Computed values

(0001) face of ruthenium with 25% of its hcp hollows filled by oxygen in a 2×2 superstructure, surface Ru atom (bonded to H and 9 Ru, and to Si of the adsorbate; 1.1 Å below the adsorbate-free surface's top heavy atom; one of 3 alike) beside reacted trisilylamine (split into H4NSi3 (on O and Ru) and 5 × H (on Ru)), surface coverage 0.99 nm⁻² | r2SCAN ΔSCF on r2SCAN+rVV10 geometries (remark: its lab check passed, but had no case like this; other products may be lower) | Ru 3d5/2 binding energy (referenced to the Fermi level, calibrated to one measured line): 279.73 eV | Ru 3d5/2 binding energy shift relative to the substrate peak: -0.26 eV | Ru 3d5/2 CLS in the initial-state approximation, relative to the substrate peak: -0.34 eV | ΔBE_final(Ru 3d5/2) vs. substrate peak: 0.08 eV
pristine RuAl (110) facet, surface Ru atom (bonded to 6 Al and 4 Ru, and to C and O of the adsorbate; 0.1 Å above the adsorbate-free surface's top heavy atom; one of 3 alike) beside intact adsorbed tricarbonyl(2,3-dimethylbutadiene)ruthenium, surface coverage 1.00 nm⁻² | r2SCAN ΔSCF on r2SCAN+rVV10 geometries (remark: its lab check passed, but had no case like this; its calibration, in a metal, may not carry over; at best metastable, as a reacted form is lower) | Ru 3d5/2 binding energy (referenced to the Fermi level, calibrated to one measured line): 278.94 eV